Q: What does r2SCAN meta-GGA give for Ca2LiGa3Al4 (space group P-4m2)?
A: The heat of formation is -0.4 eV per atom.

Task: estimate the HSEsol result for MgZrIrIn (space group F-43m).
Answer: average volume per atom 17 A^3/atom

Task: estimate the GGA-PBEsol result for CrPt5 (space group Pm, No. 6) (+1.2% strain applied along the [010] axis).
Answer: magnetic moment per atom 0.0 Bohr magnetons per atom

Q: What does HSE06+D3 give for C28H12F4N4O2S2 (space group P-1) (at 1 GPa) (remark: doubtful)?
A: The orientationally averaged effective hole mass (harmonic average) is 1.637 m0.

Q: What does v2-sregTM give for Co3Al2Se6 (space group R3, No. 146) (uud state)?
A: The largest local spin magnetic moment μ_spin is 2.108 μ_B.

Task: estimate the rVV10 result for Pb2As2S3Po2 (space group P-3m1) (remark: doubtful: the gap is so narrow that the bands may be crossed or inverted).
Answer: theoretical energy band gap 0.1 eV

Q: What does r2SCAN+D3(BJ) give for CS2 (space group Cmce, No. 64) (2 GPa)?
A: The theoretical energy band gap is 2.7 eV.

Task: estimate the SCAN result for half-Heusler YNiSb (biaxially strained by -0.8% in the (001) plane).
Answer: theoretical minimum direct band gap 1.353 eV